Computed values

1. Hg6SeTe5 (Pm, monoclinic), neutral missing Te atom (site 2 of 5), 24-atom simulation cell: PBEsol mean outward shift of the defect site's first shell of neighbours -0.090 Å, largest shift of a host atom 1.428 Å
2. SrScSb (P4/nmm, tetragonal): PET-OMat-S (machine-learned potential) shear modulus (Hill average) 22.35 GPa, Young's modulus (Hill average) 55.95 GPa, elastic constant C11 66.02 GPa, elastic constant C12 29.39 GPa, elastic constant C13 23.25 GPa, elastic constant C33 56.19 GPa